Simulation summary

With r2SCAN, we obtain for wurtzite GaN with Li on 8.33% of the cation sites and Ti on 16.7% of the cation sites (stress-free, one quasi-random Ga36Ti8Li4N48 cell, uniform polarization reversal through the layered hexagonal structure) (remark: the same calculation in r2SCAN+rVV10 missed its lab check; real films switch at far lower fields) an intrinsic E_c from the steepest slope of the path (forward) of 27.5 MV/cm and an intrinsic coercive field from max. dE/dP along the path, backward switching of 28.7 MV/cm.
With r²SCAN+rVV10, we obtain for a parallel bilayer of MgCl2 midway between AbC AbC and AbC BcA stacking (sites lettered from the bottom, anions in capitals) (remark: not checked against measurements) a relative energy with respect to AbC AbC stacking of 9.54 meV per unit cell and a vertical separation between the closest atomic planes of neighboring layers of 3.215 angstrom.
Calculations on a gain peak (mostly the symmetric C-H stretch of CH3 bonded to Si) in the infrared difference spectrum (after less before, reacting groups only, field normal to the surface, 20 cm-1 line width) of the step Ge-H* + SiMe3(NMe2) → Ge-SiMe3* + HNMe2 on Ge(111) with each topmost Ge atom capped by a single H (1.2 nm² cell) with r²SCAN+rVV10 (remark: the product may have lower forms) yield a harmonic vibrational frequency of 3005 cm-1.
With LAK on r²SCAN geometries, we obtain for a Ga atom (bonded to 4 O; 3.51 Å from the defect) at an O vacancy holding one H (charge -1; as H on metal; the missing O was bonded to 2 Ga and 1 Zn; nearest metals Ga at 1.3 Å, Ga at 1.7 Å, Zn at 2.1 Å, Ga at 3.0 Å and Ga at 3.5 Å) in amorphous oxide with a metal composition of In:Ga:Zn = 1:4:1 (remark: such values missed their lab check; a learned potential made the glass; metals trap two of the electrons, and in HSE06 such forms are almost never as stable as charge +1) a ⁷¹Ga C_Q of 17.7 MHz.
Calculations on Y replacing Hf paired with W replacing Hf in monoclinic HfO2 in P21/c, no. 14 (charge -1, spin 1, about C1 symmetry, nucleus: Hf with 7 O at 2.05 to 2.25 Å, 3.41 Å from the atom with the most spin) with HSE06 (remark: hardly checked against measurements for such a metal; the isotropic part lacks core polarization) yield a ¹⁷⁷Hf principal hyperfine coupling constant (smallest in magnitude) of 7.16 MHz, a ¹⁷⁷Hf HFC principal value A_ii (second largest in magnitude) of 7.64 MHz and a largest-magnitude principal value of the ¹⁷⁷Hf hyperfine tensor of 8.08 MHz.
Calculations on an O monovacancy in α-quartz GeO2 (net spin 0 μB at charge +2 and 1 μB at charge +1) with HSE06 (remark: one charge is never the lowest (negative U); one vibration describes it poorly; from an extrapolated curve; such barriers missed their lab check, and real ones can be far lower) yield a classical electron capture barrier at charge +2 from the configuration coordinate diagram of 0.41 eV, a Marcus barrier for electron capture in charge state +2 of 0.06 eV and a Marcus-theory energy barrier to hole capture, initial charge +1 of 0.00 eV.
With r²SCAN+rVV10 on rev-vdW-DF2 geometries, we obtain for an ordered monolayer of the phosphonic acid C12H27O3P (R-PO(OH)2 → RPO3H* + H*, R = dodecyl, H* on a surface anion) on pristine (110) surface of rutile SnO2 (2.33 molecules per nm², 1 per cell) (remark: this kind of calculation missed its lab check; sensitive to the slab's thickness; such changes were mostly too negative; protons moved, so the layer isn't quite the equation's product) a work function change upon coating (vacuum level shift, no band bending) of -1.27 eV.
With rev-vdW-DF2, we obtain for *MoOCl3 → *MoCl3 + *O on Mo(110) predosed with silicon to 10.7 atoms nm⁻² (1.12 nm² cell) (remark: this method missed its lab check on clean surfaces' barriers; the surface itself rearranges; only an estimate, as no saddle converged) an intrinsic activation energy of the surface step, from the adsorbed reactant of 0.05 eV, an E_TS relative to the gas-phase reactant of -2.34 eV and a transition-state destabilization relative to the clean surface, both energies referenced to the gas (positive = less stable) of 2.46 eV.
Calculations on Hf on Si's site next to interstitial Na in α-quartz SiO2 in P3221 (charge 0, spin 1/2, about C1 symmetry, nucleus: Hf with 4 O at 1.95 to 2.03 Å, part of the defect and with the most spin) with DD-PBE0 on HSE06 geometries (remark: hardly checked against measurements for such a metal; this charge is never the stable one; the orbital term is left out, and may be large; the isotropic part lacks core polarization) yield a ¹⁷⁷Hf isotropic hyperfine parameter a_iso of 640 MHz and an axial part (A∥ − A_iso)/2 of the ¹⁷⁷Hf hyperfine tensor of 5.20 MHz.
Calculations on solid Fe(C20H28) (C20H28 has SMILES CC(C)(C)C([c-]1cccc1)C([c-]1cccc1)C(C)(C)C) (molecular crystal, space group Pbca, 8 formula units per primitive cell) with rev-vdW-DF2 yield a density of 1.364 g/cc, a smallest of the lattice parameters a, b and c of 8.530 angstrom, an intermediate unit cell dimension of 15.269 angstrom and a longest lattice parameter of 24.252 angstrom.
Calculations on a freestanding ZrO2 membrane with (110) faces and 8 cation layers, derived from the cubic Fm-3m polymorph (with 3 H2O taken up on each face per 36 Å² cell) with r²SCAN+rVV10 (remark: not checked against measurements; the film left that phase as it relaxed, and what it became depends on the search; some molecules are loosely bound and turn easily; sensitive to the arrangement of H) yield an avg. cation Bader charge, cation layer no. 7 from higher-vacuum-level surface of 2.68 e and an avg. cation Bader charge, cation layer no. 8 from higher-vacuum-level surface of 2.70 e.
Calculations on V_O–Cl complex near the a-Al2O3/a-SiO2 interface (1.2 Å into the amorphous Al2O3 from interface 1) with HSE06 (remark: one site in one model) yield a total spin moment in charge state +1 of 0.00 Bohr magnetons, a nearest-neighbor distance of the Cl atom, to Al, charge state +1 of 2.319 angstrom and an IAO atomic charge of Cl for the defect in charge state +1 of -0.15 e.
Calculations on Al on the As site in zinc-blende AlAs (net spin 3 μB at charge +1 and 2 μB at charge 0) with DD-r²SCAN (remark: the carrier changes its orbital on the way; such barriers missed their lab check, and real ones can be far lower) yield a Marcus barrier for electron capture in charge state +1 of 1.20 eV and a Marcus-theory energy barrier to hole capture, initial charge 0 of 0.23 eV.
With r²SCAN on PBEsol geometries, we obtain for Ag randomly substituted for Ni in NiSi (nickel silicide) in Pnma, no. 62 (3.1 per 100 lattice sites, or 6% of the Ni sites) an estimated relative weight of Ni states in the Fermi-level PDOS of 77 %, an estimated relative weight of Si states in the Fermi-level PDOS of 20 % and an estimated relative weight of Ag states in the Fermi-level PDOS of 2 %.
With HSE06, we obtain for a V_O carrying 2 extra H atoms near the SiO2 interface with the polar faces of GaN (1.4 Å into the amorphous SiO2 from interface 2, the N face, (000-1), of GaN against SiO2) (remark: one site in one model; includes a wider rearrangement of the stack; the passivant doesn't stay bonded at the defect; a nearby site is lower; a lower state of another sort isn't counted; not checked against measurements) a binding energy (positive if bound) relative to 2 separate atoms of interstitial H 3.9 Å into the amorphous SiO2 (Fermi level at the VBM of GaN) of -3.70 eV.
Calculations on H2O2-mediated Sc–O bond scission in the Sc2O3 model cluster ScCl2(H2O)-OSc(OH)2(H2O) in water without cleavage of the etchant's O–O bond (3 further explicit waters, etchant at 1 mol/L, a path on which the metal first binds the new group) with ωB97M-V/C-PCM//B3LYP-D4 (remark: this method missed its lab check; the metal has fewer neighbors than in many solids, so may react far more easily than its film; the metal may hold too few waters; ωB97M-V's barriers on metals are below measured ones; forms with a further bridge, which can be much lower, were left out) yield an activation free energy at 25 °C (largest rise from the reactants or any earlier minimum) of 53.4 kJ/mol and a log10 of the per-bond transition state theory rate in s⁻¹ at 25 °C in 1 M etchant of 3.4.
Calculations on the etch reaction LaCl3(s) + 3 CF3COOH(g) → La(CF3COO)3(g) + 3 HCl(g) of LaCl3(s) in P63/m with r²SCAN+rVV10 yield a total reaction energy per atom removed of 2.97 eV.
Calculations on the reaction O-H* + O-AlMe(OiPr)* → (O)2Al(OiPr)* + CH4 (later ligand exchange; following O-H* + AlMe2(OiPr) → O-AlMe(OiPr)* + CH4; the grafted Al is bonded to one O and one OH of the surface) on amorphous Ta2O5 with 4.7 OH per nm² (1.27 nm² cell) with transition-state theory on HSE06-D3(BJ)//r²SCAN+rVV10 (remark: r2SCAN+rVV10 missed its lab check on barriers; may be largely strain; one patch of a glass that a learned potential made) yield a log₁₀ of the first-order rate constant for barrier crossing at 100 °C, in s⁻¹ of 0.7, a log₁₀ of the first-order rate constant for barrier crossing at 200 °C, in s⁻¹ of 3.2, a log₁₀ of the first-order rate constant for barrier crossing at 300 °C, in s⁻¹ of 4.8 and a log₁₀ of the first-order rate constant for barrier crossing at 400 °C, in s⁻¹ of 5.9.
Calculations on the dissociation of adsorbed SiCl2I2 into adsorbed SiCl2I and I on the Si/Ti-terminated Ti5Si3(0001) surface with optB88-vdW//rev-vdW-DF2 (remark: the same calculation in rev-vdW-DF2 missed its lab check; the program warned about an electronic state; it probably has a faster way to split; a reactant or product has no intact minimum) yield an E_TS relative to the gas-phase reactant of -2.92 eV.
With r²SCAN molecular dynamics, we obtain for the recoil ejection of Al from the surface of initially clean Al(111) surface with O at a coverage of 14.5 × 10¹⁴ cm⁻² (kick along the outward normal to the Al atom, which has 9 Al-Al and 3 Al-O bonds to the surface and lies 0.72 Å below the highest atom, 0.83 nm² cell at 0 K, one trajectory after a recoil of 10.19 eV) an atomic-sphere magnetic moment of the Al at t = 53.35 fs of 0.00 Bohr magnetons, an atomic-sphere magnetic moment of the Al at t = 64.4 fs of 0.00 Bohr magnetons, an atomic-sphere magnetic moment of the Al at t = 81 fs of 0.00 Bohr magnetons and an atomic-sphere magnetic moment of the Al at t = 102 fs of 0.10 Bohr magnetons.
With r2SCAN, we obtain for polar orthorhombic (Pca21) Hf0.75Zr0.25O2 with Ti on 3.12% of the cation sites (stress-free, one quasi-random Hf23Zr8TiO64 cell, uniform polarization reversal with oxygen crossing the cation planes, through Pbcm) (remark: not checked against measurements) a transition-state energy for polarization switching, relative to the initial polar state of 163.3 meV per formula unit, an energy difference between the reversed and initial states at fixed dopant positions of -0.4 meV per formula unit and a switched charge density along c divided by two (P_s) of 69.6 μC cm⁻².
Calculations on H in an interstitial position paired with Ca replacing Ga in monoclinic Ga2O3 (on the Ga site with 6 O neighbours at a mean 2.00 Å, net spin 1 μB at charge +1 and 0 μB at charge 0) with HSE06 (remark: from an extrapolated curve; such values missed their lab check) yield an E_rel (q = +1, from the q = 0 geometry) of 0.93 eV and a S (q = +1, from the q = 0 geometry) of 26.
Calculations on an O atom (neighbours Ga at 1.88 Å (which has 4 O), Zn at 1.93 Å (4 O), Zn at 2.08 Å (4 O), Zn at 2.11 Å (4 O); 2.5 Å from the defect) at an O vacancy (charge +2; the missing O was bonded to 1 In, 1 Ga and 2 Zn; nearest metals Zn at 2.1 Å, In at 2.2 Å, Zn at 2.3 Å, Ga at 2.6 Å and Ga at 3.6 Å) in amorphous InGaZnO4 (cooled at 3 K/ps) (1 eV broadening, energy scale calibrated to ZnO's measured peak) with r²SCAN with a full core hole (remark: such values missed their lab check; a learned potential made the glass; includes a lasting rearrangement of the glass) yield a rising-edge energy at 0.25 Mb in the O K-edge absorption spectrum of 532.37 eV, an O K-edge XAS centroid (528–548 eV) of 538.82 eV, an O K-edge NEXAFS peak position (1st of 3) of 534.2 eV, an absorption peak position E_peak at the O K edge (peak 2 of 3) of 536.4 eV and an O K-edge photoabsorption peak location (no. 3 of 3) of 543.0 eV.
Calculations on the aqueous cleavage of the Si-N bond of Si(NHSiH3)2(OH)-NHSiH3 (a cluster model of silicon nitride) by water (helped by H2SO4) (3 further explicit waters, etchant at 1 mol/L, its parts already together, associative path) with r²SCAN-D4/SMD//B3LYP-D4 (remark: this method missed its lab check) yield a free energy of the pre-reaction complex with respect to the isolated reactants at 25 °C of 7.7 kJ/mol.